Formula & Symmetry & System & Functional & Remark & Result & measured \\
\hline
Fe13Pt3 & P4/mmm & on the lattice of Fe13Co3 & PBEsol & - & density of states within about 0.4 eV of the Fermi level 1.018 states/eV per atom; spin polarisation near the Fermi level -17.63 %; largest spin moment on one atom 2.464 μB & - \\
B20 CoSi & P213 & - & PBEsol & - & density 6.790 g/cm³; mean distance to the nearest neighbour 2.305 Å; lattice constant a 4.399 Å; mean distance from the Co site to its 7 nearest neighbours 2.357 Å & density 6.58 g/cm³, a = 4.444 Å (B20) \\
RhPtCo3Al10 & Pm & +0.75% biaxial strain in the (001) plane & PET-OMAD-S (machine-learned potential) & - & volume 15.7 Å³/atom & - \\
BiTeI & - & sheet, -0.75% biaxial strain in its plane & HSE06@PBE & doubtful & ionization energy 5.95 eV & - \\
cubic NiMo$_2$ & #225 & - & WC & - & density of states within about 0.2 eV of the Fermi level 1.256 states/eV per atom; mean Fermi velocity 3.616 10⁵ m/s & - \\
cubic Cd$_3$ZnS$_4$ & #215 & +1% isotropic strain within the (001) plane & PBE+D3 & - & lowest optical phonon at the zone centre (negative if imaginary) 50.83 cm⁻¹ & - \\
monoclinic Sr$_2$HfSnN$_4$ & #12 & - & AM05 & - & calculated smallest direct gap 1.324 eV & - \\
tetragonal BaFe2As2 & I4/mmm & - & optB88-vdW & - & formation energy -0.55 eV/atom & - \\
tetragonal Mg$_3$Zn$_2$O$_5$ & #139 & - & PBE+D3 & - & volume 9.6 Å³/atom & - \\
fluorite-type LuH$_2$ & #225 & - & PBEsol & - & lowest optical phonon at the zone centre (negative if imaginary) 1001 cm⁻¹ & - \\
tetra-auricupride (AuCu) & - & (001) biaxial strain, ε$_∥$ = +1%, ε$_⊥$ = 0 & PET-OMat-S (machine-learned potential) & without LO-TO splitting & highest zone-center phonon frequency 178 cm-1 & - \\
trigonal GaAl$_3$As$_4$ & #164 & -3.6% isotropic strain within the (11$\bar{2}$0) plane & PET-MAD-S 1.6 (machine-learned potential) & - & volume 17.9 Å³/atom & - \\
orthorhombic W$_2$MoSi$_6$ & #21 & -1% isotropic strain within the (001) plane & LDA & - & calculated band gap 0.00 eV & - \\
rhombohedral AuAsSSe & #160 & pressure: 3 GPa & PBE0 & - & calculated smallest direct gap 2.610 eV & - \\
GaTe & - & atomically thin sheet, in-plane ε$_{xx}$ = ε$_{yy}$ = -2% & LDA & - & electron affinity 3.98 eV & - \\
half-Heusler ZrCoBi & - & - & HSE06 & - & calculated band gap 1.31 eV & - \\
hexagonal K$_6$ZnTe$_4$ & #186 & (0001) biaxial strain, ε$_∥$ = +2%, ε$_⊥$ = 0 & PBE & - & mean distance to the nearest neighbour 3.208 Å; shortest distance from Zn to its first shell of neighbours 2.762 Å; longest distance from Zn to its first shell of neighbours 2.783 Å & - \\
orthorhombic GeSi$_2$O$_6$ & #21 & ε_[100] = +1%, uniaxial & HSE06@PBE & - & calculated smallest direct gap 6.753 eV & - \\
tetragonal Nb$_2$CN & #123 & - & SevenNet-0 (machine-learned potential) & - & elastic constant C44 74.92 GPa; Poisson's ratio (Hill average) 0.333; longitudinal speed of sound in a polycrystal 7.707 km/s; transverse speed of sound in a polycrystal 3.860 km/s; elastic Debye temperature 576.4 K & - \\
hexagonal MoSTe & #186 & - & r²SCAN & - & calculated band gap 0.58 eV & - \\
tetragonal Hf$_2$Ge$_2$PI & #99 & - & PET-OMat-S (machine-learned potential) & - & bulk modulus 81 GPa & - \\
orthorhombic Zn$_3$SSe$_2$ & #36 & -1.5% isotropic strain within the (100) plane & Stillinger-Weber (force field) & - & energy relative to the unstrained cell 3.942 meV/atom; mean in-plane stress, positive in tension -1.934 GPa & - \\
trigonal HgZnS$_2$ & #156 & - & PBE+D3(BJ) & - & hole mass (harmonic mean over directions) 0.200 m_e & - \\
hexagonal CoAg$_2$Cu & #187 & - & PBEsol & - & net magnetic moment 0.44 μB/atom & - \\